Calculated properties

[r²SCANh] HfSSe (space group P3m1): calculated electronic band gap = 1.19 eV
[PBEsol0] alpha-vanadium pentoxide, (100) in-plane biaxial strain of +3%, no out-of-plane cell relaxation: calculated electronic band gap = 4.22 eV; vs measured: unstrained V2O5 (Pmmn): band gap = 2.1 eV
[evGW0@r²SCAN] GaBP2 (space group P-4m2): calculated electronic band gap = 1.43 eV
[r²SCAN+D3(BJ)] Cs2AuI (space group R-3m): calculated electronic band gap = 3.35 eV
[WC] MgHgS2 (space group R-3m), at 4 GPa: calculated electronic band gap = 1.27 eV
[PBE0-1/3] CdMgZnSSe2 (space group Cc): calculated electronic band gap = 3.88 eV
[GGA-PBEsol] CuGaW2O6 (space group R3), +1.6% biaxial strain in the (0001) plane: calculated electronic band gap = 0.00 eV
[GGA-PBEsol] KAg2SbSe4 (space group I-42m), (100)-plane biaxial strain: +0.5%: calculated electronic band gap = 0.00 eV
[TASK] Ga3AlInBi3Sb2 (space group P1): calculated electronic band gap = 0.00 eV
[r²SCAN+SOC] intermetallic SrAl2Zn2Ga2 (space group R-3m): calculated electronic band gap = 0.00 eV
[HISS] ZnAl2Se4 (zinc aluminum selenide) (space group I-42m), (110) in-plane biaxial strain of +2%, no out-of-plane cell relaxation: calculated electronic band gap = 3.33 eV; vs measured: unstrained ZnAl2Se4 (I-4): band gap = 3.68 eV (single crystal, 10 K, direct, from A exciton series limit, E||c, excitonic reflection spectra)
[HSE03] intermetallic CrRh2Sn (space group I4/mmm): calculated electronic band gap = 0.00 eV
[BEEF-vdW] ZrPtS3Se (space group Cm) (remark: doubtful: it relaxed to a cell whose proportions differ from the given one's by over 8%): calculated electronic band gap = 0.68 eV
[HISS] ordered Ge0.1Sn0.9 (space group R3m), (0001)-plane biaxial strain: +3%: calculated electronic band gap = 0.00 eV
[r²SCAN+rVV10] Ga2As2STe5 (space group R3m): calculated electronic band gap = 0.00 eV
[HSE] Hg7S4Se3 (space group R3m): calculated electronic band gap = 0.00 eV
[HSE] Ge2BiInTe5 (space group Cm): calculated electronic band gap = 0.67 eV
[HSE] Co2HfSi2 (cobalt hafnium silicide) (space group I4/mmm), (100)-plane biaxial strain: +3%: calculated electronic band gap = 0.00 eV
[HISS] Sc2HfSe4 (scandium hafnium selenide) (space group Cmmm): calculated electronic band gap = 0.00 eV
[HSE] ordered Mg0.75Cd0.25S (space group P-43m): calculated electronic band gap = 3.79 eV
[LAK] SrSbPO6 (space group P312): calculated electronic band gap = 4.32 eV
[HSE] intermetallic Ir5Pt (space group Cmmm): calculated electronic band gap = 0.00 eV
[HSE06+D3] VF5 (vanadium pentafluoride) (space group P4/n), P = 3 GPa: calculated electronic band gap = 5.27 eV
[DD-PBE0] RbNaIn2Br4 (rubidium sodium indium bromide) (space group P2/m), lattice fixed to that of KNaIn2Br4: calculated electronic band gap = 3.68 eV